DFT results

gas-phase ion-pair formation e⁻ + Mo(iPr)Cl5 → Mo(iPr)Cl4⁺ (rearranged) + Cl⁻ + e⁻ / B2GP-PLYP-D3(BJ)//ωB97X-D3(BJ) (remark: not checked against measurements) / thermodynamic energy threshold E<sub>thr</sub> at 0 K 5.86 eV
gas-phase dissociative electron attachment e⁻ + MoCp(CO)3 → MoCp(CO)2⁻ + CO / PBE0-D3(BJ)//ωB97X-D3(BJ) (remark: not checked against measurements) / thermodynamic energy threshold E<sub>thr</sub> at 0 K 0.62 eV
gas-phase ion-pair formation e⁻ + SMe → H2CS⁺ + H⁻ + e⁻, parent molecule: methanethiyl radical / CCSD(T)//ωB97X-D3(BJ) (remark: not checked against measurements) / thermodynamic energy threshold E<sub>thr</sub> at 0 K 10.78 eV
gas-phase ion-pair formation e⁻ + Mo(tBu)Cl5 → MoCl5⁻ + tBu⁺ + e⁻ / B2GP-PLYP-D3(BJ)//ωB97X-D3(BJ) (remark: not checked against measurements; the neutral has a lower form) / thermodynamic energy threshold E<sub>thr</sub> at 0 K 3.23 eV
the gas-phase dissociative ionization e⁻ + MoHF4 → MoF4⁺ + H + 2 e⁻ / PBE0-D3(BJ)//ωB97X-D3(BJ) (remark: not checked against measurements) / thermodynamic energy threshold E<sub>thr</sub> at 0 K 11.15 eV
the gas-phase dissociative ionization e⁻ + (CF3)2CO → CF3C(O)CF2⁺ + F + 2 e⁻, parent molecule: hexafluoroacetone / CCSD(T)//ωB97X-D3(BJ) / thermodynamic energy threshold E<sub>thr</sub> at 0 K 14.29 eV
PbH⁺ formation from gas-phase PbH<sub>2</sub> (e⁻ + PbH<sub>2</sub> → PbH⁺ + H + 2e⁻) / CCSD(T)//ωB97X-D3(BJ) (remark: not checked against measurements) / thermodynamic energy threshold E<sub>thr</sub> at 0 K 9.41 eV
SiCl(thf)⁻/SiCl<sub>2</sub>(thf) DEA channel (gas phase, Cl atom loss, product anion as loosely associated fragments), thf: tetrahydrofuran / r2SCAN-D4//ωB97X-D3(BJ) (remark: not checked against measurements) / thermodynamic energy threshold E<sub>thr</sub> at 0 K 3.56 eV